I trapped at a vacancy of Ni in NiSi (Pnma) (I next to 5 Ni and 4 Si, one Si atom moved from its own site to a site of Ni) was studied in PBEsol on rescaled r2SCAN geometries (remark: not checked against measurements; the lowest interstitial has a host atom off its site, which may take a high barrier to reach; the small cell strains the interstitial, raising its energy), where its interstitial I–vacancy binding energy without zero-point correction (positive = attractive) equals 2.20 eV and its zero-point-corrected vacancy binding energy E_bind of interstitial I (ZPE from r2SCAN, positive when binding is favorable) equals 2.20 eV.